Relaxed structures from a DFT study of Mn substituting for Si at the coincidence interface of tetragonal MoSi2(110) with N-terminated TiN(111)

They can include metastable forms and reference structures, such as a clean host or a free molecule. Learned potentials proposed many of the starting structures, and made any amorphous part.

A periodic cell (MnMo26N36Si51Ti27, net moment 3.4 μB), relaxed in r2SCAN with the first 30 atoms held:
141
Lattice="9.0347 0 0 4.4959 7.8367 0 1.022 0.5919 23.6454" pbc="T T T"
Ti 1.481 0.875 19.153
Ti 4.508 0.895 19.246
Ti 7.517 0.874 19.198
Ti 2.994 3.488 19.2
Ti 5.972 3.499 19.177
Ti 9.009 3.476 19.153
Ti 4.486 6.066 19.177
Ti 10.533 6.091 19.246
Ti 7.482 6.087 19.255
N 4.514 2.606 20.216
N 9.011 5.101 20.225
N 6.029 5.245 20.211
N 12.02 5.245 20.216
N 7.388 7.903 20.225
N 10.524 2.616 20.314
N 10.594 7.89 20.313
N 7.52 2.629 20.369
N 13.536 7.84 20.369
Mo 9.047 1.76 21.849
Si 6.799 3.035 22.034
Si 11.227 3.023 22.005
Si 9.047 4.551 21.963
Si 13.53 7.013 22.034
Si 6.929 8.209 21.963
Si 11.17 8.223 22.036
Mo 4.515 1.828 22.251
Mo 6.718 5.645 22.257
Mo 11.346 5.633 22.251
Si 4.536 4.381 22.397
Si 8.975 6.952 22.472
Si 6.91 0.525 0.72
Si 9.101 1.794 0.664
Mo 6.877 3.107 0.742
Mo 4.594 7.048 0.741
Si 2.354 0.536 0.772
Si 4.62 1.805 0.775
Mo 2.339 3.11 0.817
Si 4.631 4.437 0.825
Si 9.148 4.404 0.772
Si 11.376 5.737 0.774
Mo 9.143 7.051 0.815
Si 6.839 5.716 0.865
Mo 3.492 1.157 3.04
Mo 8.009 1.163 3.015
Si 5.766 2.473 3.021
Si 10.264 2.469 3.039
Si 3.457 3.758 3.045
Si 7.987 3.756 3.034
Mo 5.734 5.077 3.041
Mo 10.252 5.084 3.039
Si 12.525 6.401 3.019
Si 5.712 7.692 3.031
Si 8.013 6.399 3.05
Si 10.25 7.694 3.051
Si 2.371 0.521 5.318
Si 6.897 0.523 5.304
Si 4.609 1.812 5.303
Si 9.12 1.808 5.307
Mo 2.348 3.121 5.286
Mo 6.87 3.116 5.294
Si 4.612 4.425 5.315
Si 9.137 4.43 5.302
Si 6.85 5.725 5.292
Si 11.372 5.727 5.297
Mo 4.597 7.042 5.284
Mo 9.125 7.041 5.284
Mo 3.467 1.157 7.52
Mo 5.727 5.081 7.53
Mo 10.251 5.075 7.534
Si 7.994 6.386 7.522
Mo 8.024 1.167 7.578
Si 5.727 2.467 7.646
Si 10.254 2.465 7.612
Si 3.446 3.734 7.587
Si 7.992 3.768 7.579
Si 12.514 6.388 7.568
Si 5.725 7.691 7.573
Si 10.248 7.724 7.551
Si 4.585 4.395 9.706
Mo 9.153 7.03 9.673
Si 2.472 0.45 9.782
Si 6.832 0.528 9.802
Mo 2.305 3.182 9.84
Mo 6.862 3.193 9.821
Si 9.106 4.545 9.818
Si 6.886 5.745 9.754
Si 11.359 5.764 9.81
Mo 4.635 6.969 9.802
Si 9.053 1.757 9.985
Mn 4.582 1.797 10.513
Mo 1.456 0.942 11.994
Mo 9.01 3.394 12.02
Si 6.081 3.542 12.147
Si 3.015 3.57 12.135
Si 4.535 6.159 12.135
Si 9.133 6.982 12.097
N 4.529 2.805 12.903
N 5.873 5.163 13.005
N 12.219 5.174 12.972
N 7.351 2.714 13.122
N 10.732 2.747 13.098
N 9.048 5.345 13.061
N 13.544 7.667 13.12
N 7.627 7.775 13.07
N 10.39 7.759 13.191
Ti 9.022 1.74 14.092
Ti 6.013 1.654 14.244
Ti 11.935 7.014 14.238
Ti 3.042 1.683 14.293
Ti 7.599 4.423 14.292
Ti 10.49 4.426 14.324
Ti 6.107 7.007 14.272
Ti 4.514 4.372 14.457
Ti 8.966 6.953 14.499
N 7.525 0.877 15.432
N 1.497 0.882 15.459
N 4.515 0.899 15.541
N 3.008 3.492 15.515
N 6.009 3.488 15.517
N 9.024 3.479 15.469
N 4.5 6.094 15.516
N 10.544 6.095 15.544
N 7.483 6.088 15.576
Ti 4.499 2.617 16.745
Ti 7.502 2.603 16.672
Ti 10.539 2.621 16.66
Ti 6.034 5.238 16.726
Ti 10.499 7.828 16.746
Ti 13.508 7.831 16.673
Ti 9.021 5.248 16.759
Ti 12.028 5.226 16.754
Ti 7.519 7.838 16.755
N 2.987 1.749 17.938
N 6.033 1.744 17.943
N 9.01 1.736 17.926
N 7.519 4.338 17.932
N 10.52 4.344 17.939
N 5.985 6.985 17.93
N 12.03 6.99 17.944
N 4.499 4.356 17.963
N 9.01 6.971 18.002

A periodic cell (MnMo26N36Si51Ti27, net moment 2.9 μB), relaxed in r2SCAN with the first 30 atoms held:
141
Lattice="9.0347 0 0 4.4959 7.8367 0 1.022 0.5919 23.6454" pbc="T T T"
Ti 1.481 0.875 19.153
Ti 4.508 0.895 19.246
Ti 7.517 0.874 19.198
Ti 2.994 3.488 19.2
Ti 5.972 3.499 19.177
Ti 9.009 3.476 19.153
Ti 4.486 6.066 19.177
Ti 10.533 6.091 19.246
Ti 7.482 6.087 19.255
N 4.514 2.606 20.216
N 9.011 5.101 20.225
N 6.029 5.245 20.211
N 12.02 5.245 20.216
N 7.388 7.903 20.225
N 10.524 2.616 20.314
N 10.594 7.89 20.313
N 7.52 2.629 20.369
N 13.536 7.84 20.369
Mo 9.047 1.76 21.849
Si 6.799 3.035 22.034
Si 11.227 3.023 22.005
Si 9.047 4.551 21.963
Si 13.53 7.013 22.034
Si 6.929 8.209 21.963
Si 11.17 8.223 22.036
Mo 4.515 1.828 22.251
Mo 6.718 5.645 22.257
Mo 11.346 5.633 22.251
Si 4.536 4.381 22.397
Si 8.975 6.952 22.472
Si 6.902 0.518 0.718
Si 9.093 1.787 0.658
Mo 6.87 3.1 0.738
Mo 4.587 7.042 0.739
Si 2.347 0.53 0.768
Si 4.612 1.799 0.774
Mo 2.331 3.103 0.814
Si 4.624 4.432 0.824
Si 9.141 4.398 0.768
Si 11.369 5.731 0.774
Mo 9.136 7.045 0.814
Si 6.832 5.71 0.864
Mo 3.476 1.145 3.035
Mo 7.993 1.15 3.012
Si 5.751 2.462 3.017
Si 10.249 2.457 3.034
Si 3.442 3.747 3.04
Si 7.974 3.745 3.026
Mo 5.72 5.066 3.038
Mo 10.237 5.071 3.036
Si 12.511 6.389 3.017
Si 5.695 7.679 3.026
Si 10.234 7.68 3.048
Si 7.997 6.385 3.05
Si 2.345 0.5 5.296
Si 6.878 0.504 5.293
Si 4.585 1.795 5.295
Si 9.1 1.791 5.304
Mo 2.329 3.102 5.281
Mo 6.85 3.101 5.282
Si 4.591 4.412 5.308
Si 9.114 4.412 5.296
Si 6.824 5.706 5.308
Si 11.353 5.71 5.295
Mo 4.578 7.024 5.283
Mo 9.1 7.024 5.278
Mo 3.459 1.136 7.521
Mo 5.697 5.053 7.542
Mo 10.221 5.061 7.521
Si 7.962 6.365 7.526
Si 10.237 7.682 7.536
Mo 7.991 1.149 7.56
Si 10.225 2.443 7.581
Si 5.72 2.461 7.577
Si 3.431 3.74 7.591
Si 7.959 3.748 7.585
Si 12.495 6.362 7.577
Si 5.69 7.665 7.585
Mo 2.272 3.07 9.735
Mo 9.117 7.034 9.667
Si 2.42 0.409 9.806
Si 6.838 0.482 9.833
Si 4.561 1.769 9.804
Mo 6.798 3.141 9.809
Si 9.072 4.522 9.807
Si 6.84 5.715 9.776
Si 11.318 5.703 9.803
Mo 4.586 6.96 9.809
Si 8.995 1.731 10.009
Si 4.516 4.369 9.957
Mo 1.422 0.947 11.997
Mo 9.046 3.387 11.997
Mn 3.117 3.557 12.045
Si 9.119 7.035 12.105
Si 6.02 3.5 12.154
Si 4.511 6.106 12.154
N 5.877 5.157 13.02
N 4.658 2.729 13.1
N 7.399 2.737 13.124
N 10.661 2.694 13.088
N 12.199 5.308 13.099
N 9.047 5.362 13.067
N 13.57 7.681 13.125
N 7.632 7.805 13.066
N 10.402 7.778 13.202
Ti 9.006 1.736 14.14
Ti 3.066 1.748 14.216
Ti 6.022 1.679 14.227
Ti 10.555 4.413 14.216
Ti 11.969 7.011 14.228
Ti 7.605 4.444 14.284
Ti 6.119 7.01 14.284
Ti 4.512 4.366 14.457
Ti 9.001 6.965 14.521
N 1.517 0.885 15.466
N 4.522 0.913 15.539
N 7.533 0.883 15.466
N 3.011 3.497 15.51
N 6.033 3.507 15.539
N 9.037 3.5 15.466
N 4.522 6.113 15.539
N 10.557 6.093 15.54
N 7.498 6.096 15.57
Ti 4.513 2.61 16.745
Ti 7.511 2.61 16.691
Ti 10.552 2.632 16.654
Ti 12.023 5.24 16.745
Ti 6.055 5.26 16.73
Ti 13.514 7.842 16.692
Ti 9.023 5.251 16.754
Ti 7.524 7.839 16.753
Ti 10.53 7.852 16.771
N 9.018 1.744 17.927
N 2.992 1.758 17.937
N 7.524 4.349 17.935
N 10.528 4.346 17.937
N 5.995 6.989 17.935
N 6.036 1.751 17.951
N 4.5 4.36 17.963
N 9.019 6.977 17.992
N 12.037 6.99 17.951

A slab (MnMo26N36Si51Ti27, net moment 4.7 μB), relaxed in r2SCAN with the first 30 atoms held:
141
Lattice="9.0347 0 0 4.4959 7.8367 0 0 0 35.65" pbc="T T F"
Ti 1.481 0.875 12.351
Ti 4.508 0.895 12.445
Ti 7.517 0.874 12.396
Ti 2.994 3.488 12.399
Ti 5.972 3.499 12.375
Ti 9.009 3.476 12.351
Ti 4.486 6.066 12.375
Ti 10.533 6.091 12.445
Ti 7.482 6.087 12.453
N 2.892 0.066 13.424
N 4.514 2.606 13.414
N 9.011 5.101 13.424
N 6.029 5.245 13.409
N 12.02 5.245 13.414
N 6.098 0.053 13.511
N 10.524 2.616 13.512
N 0.005 0.003 13.567
N 7.52 2.629 13.567
Mo 9.047 1.76 15.047
Si 2.433 0.372 15.161
Si 6.674 0.386 15.235
Si 2.192 3.023 15.203
Si 6.799 3.035 15.232
Si 9.047 4.551 15.161
Si 4.495 7.013 15.232
Mo 4.515 1.828 15.449
Mo 11.346 5.633 15.449
Mo 6.718 5.645 15.455
Si 4.536 4.381 15.595
Si 8.975 6.952 15.67
Mn 10.509 6.103 5.324
N 9.073 5.264 6.439
N 11.956 5.267 6.442
N 10.51 7.767 6.441
N 4.503 2.616 6.479
N 7.507 2.617 6.477
N 10.522 2.625 6.514
N 5.999 5.224 6.478
N 7.506 7.835 6.516
N 13.51 7.835 6.516
Ti 6.005 1.741 7.241
Ti 4.492 4.357 7.24
Ti 7.507 4.357 7.238
Ti 3.001 1.747 7.275
Ti 9.01 1.747 7.264
Ti 5.992 6.961 7.275
Ti 10.518 4.281 7.399
Ti 8.938 7.008 7.409
Ti 12.079 7.005 7.407
N 4.514 0.869 8.749
N 7.507 0.872 8.749
N 2.994 3.494 8.743
N 6.002 3.487 8.725
N 9.014 3.498 8.748
N 4.486 6.091 8.741
N 7.514 6.096 8.744
N 1.499 0.872 8.778
N 10.509 6.104 8.812
Ti 2.996 0.014 9.936
Ti 9.034 0.014 9.931
Ti 4.505 2.615 9.905
Ti 7.518 2.608 9.899
Ti 10.524 2.6 9.921
Ti 6.01 5.237 9.899
Ti 9.022 5.238 9.943
Ti 12.023 5.234 9.944
Ti 6.017 -0.001 9.96
N 3.001 1.749 11.13
N 6.012 1.75 11.136
N 9.009 1.744 11.136
N 4.499 4.353 11.149
N 7.505 4.356 11.119
N 10.52 4.353 11.133
N 5.998 6.966 11.126
N 12.021 6.975 11.148
N 9.007 6.973 11.161
Si 10.125 2.386 17.498
Si 3.378 1.13 17.614
Si 7.934 1.117 17.554
Si 5.642 2.396 17.615
Mo 7.9 3.699 17.59
Si 10.174 4.995 17.614
Si 12.399 6.329 17.616
Mo 5.618 7.639 17.59
Mo 3.366 3.704 17.669
Si 5.655 5.029 17.669
Si 7.862 6.308 17.71
Mo 10.165 7.642 17.661
Si 2.24 0.445 19.865
Si 6.773 0.445 19.887
Mo 4.517 1.746 19.893
Mo 9.034 1.754 19.867
Si 2.258 3.062 19.882
Si 6.79 3.066 19.856
Si 9.014 4.349 19.868
Si 4.484 4.351 19.889
Mo 6.76 5.67 19.895
Mo 11.276 5.677 19.892
Si 4.517 6.992 19.859
Si 9.036 6.988 19.899
Si 3.397 1.108 22.14
Si 7.914 1.107 22.111
Si 5.63 2.403 22.141
Si 10.151 2.398 22.135
Mo 7.895 3.714 22.136
Si 10.167 5.027 22.141
Si 12.398 6.317 22.133
Mo 5.63 7.629 22.138
Mo 3.379 3.717 22.151
Si 5.643 5.023 22.173
Si 7.873 6.316 22.165
Mo 10.145 7.628 22.153
Si 2.268 0.433 24.42
Si 6.773 0.447 24.413
Mo 9.03 1.747 24.357
Mo 4.508 1.77 24.395
Si 2.292 3.077 24.43
Si 6.765 3.061 24.399
Si 8.999 4.36 24.379
Mo 6.758 5.666 24.438
Mo 11.291 5.658 24.422
Si 4.513 6.977 24.378
Si 9.033 6.997 24.422
Si 4.497 4.361 24.481
Si 10.077 2.375 26.48
Mo 7.894 3.712 26.59
Si 10.048 5.136 26.563
Mo 10.206 7.631 26.573
Mo 5.645 7.668 26.603
Si 3.612 1.102 26.713
Si 7.909 1.115 26.68
Si 5.644 2.443 26.663
Mo 3.304 3.713 26.733
Si 12.478 6.343 26.665
Si 7.886 6.379 26.806
Si 5.646 5.01 26.865
Mo 2.033 1.35 28.465
Mo 9.954 3.627 28.524
Si 11.193 5.747 28.578
Si 7.793 4.882 28.834
Si 6.381 6.667 28.896

A slab (MnMo26N36Si51Ti27, net moment 4.3 μB), relaxed in r2SCAN with the first 30 atoms held:
141
Lattice="9.0347 0 0 4.4959 7.8367 0 0 0 35.65" pbc="T T F"
Ti 1.481 0.875 12.351
Ti 4.508 0.895 12.445
Ti 7.517 0.874 12.396
Ti 2.994 3.488 12.399
Ti 5.972 3.499 12.375
Ti 9.009 3.476 12.351
Ti 4.486 6.066 12.375
Ti 10.533 6.091 12.445
Ti 7.482 6.087 12.453
N 2.892 0.066 13.424
N 4.514 2.606 13.414
N 9.011 5.101 13.424
N 6.029 5.245 13.409
N 12.02 5.245 13.414
N 6.098 0.053 13.511
N 10.524 2.616 13.512
N 0.005 0.003 13.567
N 7.52 2.629 13.567
Mo 9.047 1.76 15.047
Si 2.433 0.372 15.161
Si 6.674 0.386 15.235
Si 2.192 3.023 15.203
Si 6.799 3.035 15.232
Si 9.047 4.551 15.161
Si 4.495 7.013 15.232
Mo 4.515 1.828 15.449
Mo 11.346 5.633 15.449
Mo 6.718 5.645 15.455
Si 4.536 4.381 15.595
Si 8.975 6.952 15.67
N 2.998 0.001 6.501
N 6.01 0.002 6.505
N 9.02 0.001 6.502
N 4.497 2.613 6.504
N 7.507 2.613 6.502
N 10.519 2.613 6.5
N 5.995 5.226 6.502
N 9.007 5.226 6.501
N 12.018 5.227 6.504
Ti 2.991 1.741 7.241
Ti 6 1.741 7.247
Ti 9.014 1.741 7.234
Ti 4.49 4.354 7.247
Ti 7.501 4.354 7.242
Ti 10.512 4.355 7.241
Ti 5.989 6.966 7.242
Ti 9 6.966 7.247
Ti 12.01 6.965 7.247
N 1.497 0.873 8.787
N 4.506 0.868 8.789
N 7.514 0.873 8.792
N 2.989 3.485 8.782
N 6.004 3.487 8.78
N 9.016 3.49 8.787
N 4.491 6.099 8.78
N 7.51 6.103 8.783
N 10.509 6.103 8.789
Ti 3.012 0.008 9.9
Ti 6.017 0.006 9.921
Ti 9.022 0 9.893
Ti 4.508 2.616 9.909
Ti 7.507 2.615 9.893
Ti 10.534 2.622 9.878
Ti 6.01 5.234 9.898
Ti 9.019 5.235 9.9
Ti 12.027 5.234 9.909
N 2.994 1.748 11.124
N 6.013 1.745 11.138
N 9.014 1.741 11.129
N 7.511 4.358 11.121
N 10.52 4.354 11.124
N 5.997 6.973 11.121
N 12.02 6.974 11.138
N 4.494 4.357 11.15
N 9.01 6.972 11.154
Si 10.126 2.386 17.501
Si 3.377 1.129 17.617
Si 7.934 1.116 17.561
Si 5.643 2.397 17.617
Mo 7.9 3.699 17.584
Si 10.173 4.994 17.616
Si 12.401 6.329 17.617
Mo 5.619 7.639 17.585
Mo 3.364 3.702 17.663
Si 5.653 5.028 17.67
Si 7.863 6.308 17.711
Mo 10.166 7.642 17.654
Si 2.241 0.445 19.871
Si 6.776 0.445 19.891
Mo 4.517 1.747 19.884
Mo 9.034 1.753 19.859
Si 2.258 3.061 19.886
Si 6.787 3.064 19.86
Si 9.013 4.349 19.869
Si 4.483 4.35 19.889
Mo 6.76 5.67 19.888
Mo 11.276 5.675 19.882
Si 4.515 6.99 19.861
Si 9.036 6.988 19.9
Si 3.398 1.107 22.143
Si 7.919 1.108 22.122
Si 5.633 2.405 22.149
Si 10.15 2.398 22.14
Mo 3.381 3.711 22.141
Mo 7.897 3.706 22.128
Si 10.165 5.023 22.136
Si 12.405 6.315 22.142
Mo 5.624 7.633 22.133
Mo 10.15 7.632 22.134
Si 5.636 5.019 22.167
Si 7.875 6.316 22.168
Si 2.258 0.434 24.428
Si 6.789 0.45 24.381
Mo 4.52 1.75 24.393
Mo 9.031 1.76 24.378
Si 2.258 3.056 24.416
Si 6.765 3.094 24.43
Si 8.992 4.357 24.395
Mo 6.779 5.682 24.369
Mo 11.275 5.675 24.387
Si 4.531 6.962 24.416
Si 9.03 6.984 24.403
Si 4.513 4.371 24.518
Si 10.117 5.082 26.533
Si 7.887 1.09 26.641
Si 10.097 2.308 26.619
Si 5.635 2.496 26.624
Si 12.49 6.293 26.609
Mo 5.631 7.64 26.629
Mo 10.192 7.63 26.585
Si 3.527 1.03 26.652
Mo 3.301 3.682 26.657
Mo 7.924 3.702 26.663
Si 7.813 6.295 26.697
Mn 5.458 4.957 27.657
Mo 9.954 3.801 28.615
Si 10.204 6.251 28.629
Mo 2.364 1.698 28.657
Si 6.599 7.003 28.844
Si 7.799 5.049 28.867
Si 3.398 3.944 29.124

A slab (MnMo26N36Si51Ti27, net moment 3.5 μB), relaxed in r2SCAN with the first 30 atoms held:
141
Lattice="9.0347 0 0 4.4959 7.8367 0 0 0 35.65" pbc="T T F"
Ti 1.481 0.875 12.351
Ti 4.508 0.895 12.445
Ti 7.517 0.874 12.396
Ti 2.994 3.488 12.399
Ti 5.972 3.499 12.375
Ti 9.009 3.476 12.351
Ti 4.486 6.066 12.375
Ti 10.533 6.091 12.445
Ti 7.482 6.087 12.453
N 2.892 0.066 13.424
N 4.514 2.606 13.414
N 9.011 5.101 13.424
N 6.029 5.245 13.409
N 12.02 5.245 13.414
N 6.098 0.053 13.511
N 10.524 2.616 13.512
N 0.005 0.003 13.567
N 7.52 2.629 13.567
Mo 9.047 1.76 15.047
Si 2.433 0.372 15.161
Si 6.674 0.386 15.235
Si 2.192 3.023 15.203
Si 6.799 3.035 15.232
Si 9.047 4.551 15.161
Si 4.495 7.013 15.232
Mo 4.515 1.828 15.449
Mo 11.346 5.633 15.449
Mo 6.718 5.645 15.455
Si 4.536 4.381 15.595
Si 8.975 6.952 15.67
N 2.998 0.001 6.501
N 6.01 0.002 6.505
N 9.02 0.001 6.502
N 4.497 2.613 6.504
N 7.507 2.613 6.502
N 10.519 2.613 6.5
N 5.995 5.226 6.502
N 9.007 5.226 6.501
N 12.018 5.227 6.504
Ti 2.991 1.741 7.242
Ti 6 1.741 7.247
Ti 9.014 1.741 7.234
Ti 4.49 4.354 7.247
Ti 7.501 4.354 7.242
Ti 10.512 4.355 7.242
Ti 5.988 6.966 7.242
Ti 9 6.966 7.247
Ti 12.01 6.965 7.247
N 1.497 0.873 8.787
N 4.506 0.868 8.789
N 7.514 0.873 8.792
N 2.989 3.485 8.782
N 6.004 3.487 8.78
N 9.016 3.49 8.787
N 4.491 6.099 8.78
N 7.51 6.103 8.783
N 10.509 6.103 8.789
Ti 3.012 0.008 9.9
Ti 6.017 0.006 9.921
Ti 9.022 0 9.893
Ti 4.508 2.616 9.909
Ti 7.507 2.615 9.893
Ti 10.533 2.622 9.878
Ti 6.01 5.234 9.898
Ti 9.019 5.235 9.9
Ti 12.027 5.234 9.909
N 2.994 1.748 11.124
N 6.013 1.745 11.138
N 9.014 1.741 11.129
N 7.512 4.358 11.121
N 10.519 4.354 11.124
N 5.997 6.973 11.121
N 12.019 6.974 11.138
N 4.494 4.357 11.15
N 9.01 6.972 11.154
Si 10.126 2.385 17.501
Si 3.378 1.129 17.615
Si 7.934 1.116 17.561
Si 5.642 2.396 17.617
Mo 7.901 3.699 17.585
Si 10.174 4.995 17.614
Si 12.4 6.328 17.617
Mo 5.619 7.639 17.585
Mo 3.364 3.702 17.664
Si 5.655 5.029 17.669
Si 7.863 6.308 17.71
Mo 10.166 7.642 17.656
Si 2.242 0.445 19.872
Si 6.773 0.444 19.896
Mo 4.518 1.746 19.885
Mo 9.034 1.753 19.861
Si 2.257 3.061 19.881
Si 6.791 3.065 19.858
Si 9.014 4.349 19.87
Si 4.484 4.35 19.888
Mo 6.761 5.67 19.889
Mo 11.277 5.676 19.884
Si 4.518 6.992 19.859
Si 9.038 6.988 19.9
Si 7.922 1.108 22.121
Si 5.633 2.401 22.134
Si 10.153 2.399 22.141
Mo 3.379 3.71 22.136
Mo 7.897 3.711 22.128
Si 10.165 5.025 22.145
Si 12.403 6.317 22.13
Mo 5.629 7.629 22.133
Mo 10.147 7.629 22.148
Si 3.398 1.104 22.15
Si 5.645 5.023 22.166
Si 7.881 6.319 22.162
Si 2.262 0.414 24.432
Si 6.784 0.447 24.381
Mo 4.515 1.764 24.392
Mo 9.036 1.759 24.371
Si 2.264 3.063 24.436
Si 6.77 3.058 24.407
Si 4.493 4.358 24.436
Si 8.985 4.371 24.4
Mo 6.751 5.659 24.396
Mo 11.288 5.667 24.392
Si 4.505 6.978 24.408
Si 9.02 6.976 24.494
Si 10.113 5.101 26.529
Si 3.524 1.013 26.627
Si 10.103 2.321 26.596
Mo 7.891 3.679 26.63
Mo 5.594 7.617 26.627
Mo 10.24 7.671 26.615
Si 7.92 1.099 26.653
Si 5.646 2.434 26.652
Mo 3.364 3.722 26.704
Si 5.649 5.035 26.684
Si 12.439 6.307 26.68
Mn 7.905 6.332 26.975
Mo 2.252 1.566 28.593
Mo 9.784 3.797 28.578
Si 9.96 6.27 28.631
Si 7.605 4.936 29.042
Si 6.369 6.911 28.954
Si 3.204 3.74 29.164

A slab (MnMo26N36Si51Ti27, net moment 4.4 μB), relaxed in r2SCAN with the first 30 atoms held:
141
Lattice="9.0347 0 0 4.4959 7.8367 0 0 0 35.65" pbc="T T F"
Ti 1.481 0.875 12.351
Ti 4.508 0.895 12.445
Ti 7.517 0.874 12.396
Ti 2.994 3.488 12.399
Ti 5.972 3.499 12.375
Ti 9.009 3.476 12.351
Ti 4.486 6.066 12.375
Ti 10.533 6.091 12.445
Ti 7.482 6.087 12.453
N 2.892 0.066 13.424
N 4.514 2.606 13.414
N 9.011 5.101 13.424
N 6.029 5.245 13.409
N 12.02 5.245 13.414
N 6.098 0.053 13.511
N 10.524 2.616 13.512
N 0.005 0.003 13.567
N 7.52 2.629 13.567
Mo 9.047 1.76 15.047
Si 2.433 0.372 15.161
Si 6.674 0.386 15.235
Si 2.192 3.023 15.203
Si 6.799 3.035 15.232
Si 9.047 4.551 15.161
Si 4.495 7.013 15.232
Mo 4.515 1.828 15.449
Mo 11.346 5.633 15.449
Mo 6.718 5.645 15.455
Si 4.536 4.381 15.595
Si 8.975 6.952 15.67
N 2.998 0.001 6.501
N 6.01 0.002 6.505
N 9.02 0.001 6.502
N 4.497 2.613 6.504
N 7.507 2.613 6.502
N 10.519 2.613 6.5
N 5.995 5.226 6.502
N 9.007 5.226 6.501
N 12.018 5.227 6.504
Ti 2.991 1.741 7.242
Ti 6 1.741 7.247
Ti 9.014 1.741 7.234
Ti 4.49 4.354 7.247
Ti 7.501 4.354 7.242
Ti 10.512 4.355 7.242
Ti 5.989 6.966 7.242
Ti 9 6.966 7.247
Ti 12.01 6.965 7.247
N 1.497 0.873 8.787
N 4.506 0.868 8.789
N 7.514 0.873 8.792
N 2.989 3.485 8.783
N 6.004 3.486 8.78
N 9.016 3.49 8.787
N 4.491 6.099 8.78
N 7.51 6.104 8.783
N 10.509 6.103 8.789
Ti 3.012 0.008 9.9
Ti 6.017 0.006 9.921
Ti 9.022 0 9.893
Ti 4.508 2.617 9.909
Ti 7.507 2.615 9.893
Ti 10.533 2.622 9.878
Ti 6.01 5.234 9.899
Ti 9.019 5.235 9.9
Ti 12.027 5.234 9.909
N 2.994 1.748 11.124
N 6.013 1.745 11.138
N 9.014 1.741 11.129
N 7.512 4.358 11.121
N 10.519 4.354 11.124
N 5.997 6.973 11.121
N 12.019 6.974 11.138
N 4.494 4.357 11.151
N 9.01 6.972 11.154
Si 10.124 2.384 17.499
Si 3.377 1.128 17.615
Si 7.934 1.116 17.559
Si 5.641 2.395 17.616
Mo 7.9 3.698 17.588
Si 10.174 4.995 17.614
Si 12.4 6.328 17.616
Mo 5.618 7.639 17.59
Mo 3.365 3.702 17.666
Si 5.655 5.029 17.668
Si 7.862 6.308 17.708
Mo 10.165 7.641 17.659
Si 2.239 0.444 19.874
Si 6.775 0.444 19.89
Mo 4.515 1.745 19.892
Mo 9.032 1.753 19.866
Si 2.255 3.059 19.879
Si 6.789 3.063 19.857
Si 4.482 4.349 19.883
Si 9.013 4.348 19.866
Mo 6.761 5.668 19.89
Mo 11.277 5.675 19.89
Si 4.518 6.993 19.866
Si 9.037 6.988 19.898
Si 7.92 1.105 22.126
Si 5.626 2.397 22.14
Si 10.147 2.393 22.144
Mo 3.377 3.709 22.142
Mo 7.895 3.712 22.135
Si 5.641 5.024 22.148
Si 10.168 5.025 22.134
Si 12.402 6.32 22.148
Mo 5.629 7.63 22.148
Mo 10.149 7.631 22.146
Si 3.392 1.102 22.153
Si 7.874 6.32 22.156
Si 6.784 0.444 24.404
Mo 4.511 1.746 24.401
Mo 9.029 1.75 24.396
Si 2.269 3.066 24.416
Si 6.761 3.058 24.383
Si 4.504 4.361 24.411
Si 9.005 4.363 24.378
Mo 6.751 5.676 24.407
Mo 11.296 5.676 24.401
Si 4.523 6.989 24.436
Si 9.039 6.99 24.4
Si 2.251 0.444 24.499
Si 5.628 2.4 26.641
Si 10.017 2.405 26.593
Mo 3.377 3.737 26.609
Mo 7.882 3.725 26.586
Si 10.136 5.006 26.603
Si 7.897 6.38 26.616
Mo 10.155 7.606 26.586
Si 7.862 1.11 26.704
Si 5.634 5.003 26.726
Si 12.439 6.322 26.688
Mo 5.65 7.631 26.735
Si 3.551 1.117 26.855
Mo 2.143 2.233 28.623
Mn 7.088 5.453 28.682
Si 9.464 6.302 28.688
Mo 9.163 3.714 28.803
Si 11.424 4.806 28.768
Si 6.625 7.717 29.077
